compound; symmetry; case; functional; Bader charge on Ag in the most stable configuration [e]; local magnetic moment on Ag in the most stable configuration [μ_B]; ΔV_rel (ground state) [Å3]; nearest silver-silicon separation in the lowest-energy state [Å]; nearest silver-nickel separation in the lowest-energy state [Å]
nickel silicide Ni2Si; Pnma; Ag(i) diffusion, axes b < a < c; DFT-r2SCAN; -0.07; 0; 25.4; 2.49; 2.64